surface reaction CHCC_ads → CH_ads + C2_ads on TaSi2(10-12), Si termination by rev-vdW-DF2 (remark: this method missed its lab check; the surface itself rearranges) -> forward activation barrier from the adsorbed reactant 1.44 eV
C [Fd-3m], Mg on C's site next to O on C's site, charge -2 by r2SCAN meta-GGA (remark: such values missed their lab check) -> initial-state chemical shift of the C 1s binding energy with respect to the defect-free host, averaged over 2 atoms located 1.8 Å from the center of the defect 0.35 eV, initial-state C 1s core-level binding energy shift relative to the pristine crystal for an atom 2.0 Å from the defect center -4.71 eV, initial-state C 1s core-level binding energy shift relative to the pristine crystal for an atom 2.2 Å from the defect center -4.52 eV, average initial-state C 1s core-level shift (CLS, binding-energy scale) from pristine bulk for 2 atoms in the shell 2.5 Å from the defect center, lower in value of the shell's 2 environments -4.83 eV, average initial-state C 1s core-level shift (CLS, binding-energy scale) from pristine bulk for 2 atoms in the shell 2.5 Å from the defect center, higher in value of the shell's 2 environments -1.31 eV, initial-state chemical shift of the C 1s binding energy with respect to the defect-free host, averaged over 2 atoms located 2.7 Å from the center of the defect -1.92 eV
amorphous InGaZnO4 generated with a cooling rate of 3 K/ps, O atom (neighbours Ga at 1.87 Å (which has 4 O), In at 2.17 Å (5 O), In at 2.20 Å (5 O), Zn at 2.36 Å (4 O)), defect-free, melt-quenched sample 3 by r2SCAN ΔSCF (remark: not checked against measurements; a learned potential made the glass) -> O 1s core-level shift (CLS) from the mean O binding energy in the pristine film -0.15 eV
surface step Al(C2H5)2* + IrCl(CO)3* → Al(C2H5)2Cl* + Ir(CO)3* on the Al/Ir-terminated (110) face of IrAl by harmonic transition-state theory on r2SCAN+rVV10//rev-vdW-DF2 (remark: the same calculation in rev-vdW-DF2 missed its lab check on barriers; only an estimate, as no saddle converged) -> log10 of the site-normalized forward rate constant in s⁻¹ at unit coverages, 200 °C 11.4, log10 of the site-normalized forward rate constant in s⁻¹ at unit coverages, 300 °C 12.0, log10 of the site-normalized forward rate constant in s⁻¹ at unit coverages, 400 °C 12.4, log10(k_rev/s⁻¹) at 300 °C, per site at unit coverages 5.5